DFT results

low-density non-crystalline InGaZnO$_4$ (mass density 5.24 g/cm³), In atom (neighbours O at 2.06, 2.07, 2.09 and 2.30 Å; H at 1.80 Å; nearest metal Zn at 2.98 Å; 1.8 Å from the defect) at an O vacancy holding one H (charge +1; as H on metal; the missing O was bonded to 2 In and 2 Zn; nearest metals In at 2.0 Å, Zn at 2.2 Å, In at 2.2 Å, Zn at 2.3 Å and Ga at 3.4 Å) by LAK ΔSCF on r2SCAN geometries (remark: not checked against measurements; a learned potential made the glass; without the cell's charged background, about 0.2 eV higher per unit of positive charge) => E$_B$(In 3d) − ⟨E$_B$(In 3d, defect-free film)⟩ -0.07 eV
amorphous SiO$_2$ surface bearing 4.1 OH groups per nm², reaction O-H* + Ru(cymene)(chd) → O-Ru(cymene)(chd·H)* (Ru(cymene)(chd) = (1,3-cyclohexadiene)(p-cymene)ruthenium) at a full inhibitor layer of (dimethylamino)trimethylsilane (bound by SiMe3(NMe2) + H* → SiC3H9* + C2H7N; 2.8 per nm²), less one molecule per cell,, 1.45 nm² supercell, gas pressure 10 Pa by transition-state theory on r2SCAN+rVV10 (remark: not checked against measurements; an unconfirmed saddle; one patch of a glass that a learned potential made; the slab has a lower form; with estimated vibrations) => Arrhenius activation energy at 250 °C, relative to the adsorbed state 1.25 eV, log10 of the prefactor of the reaction from the adsorbed state in s⁻¹ at 250 °C 12.0, log10 of the rate constant from the adsorbed state in s⁻¹ at 250 °C -0.1, log10 of the reverse rate constant in s⁻¹ at 250 °C 8.8, log10 of the forward rate per site in s⁻¹ at 250 °C, ignoring the reverse reaction -7.3